Simulation summary

Calculations on a W atom (in Cl3W; bonded to 3 Cl, and to 3 O of the surface) of the adsorbed product of the step O-H* + O-WCl4* → (O)2WCl3* + HCl (earlier: WCl5 binds at O-H and loses Cl as HCl) on hydroxylated α-Al₂O₃(0001) (15.3 bridging OH/nm²) (coverage 0.73 per nm²) with r2SCAN ΔSCF on r2SCAN+rVV10 geometries (remark: not checked against measurements; the product may have lower forms; about the mean of a spin-split line; less sure for a transition metal in a compound) yield an initial-state part of the W 4f7/2 shift (relative to W bonded to 6 F in gaseous WF6) of -5.14 eV.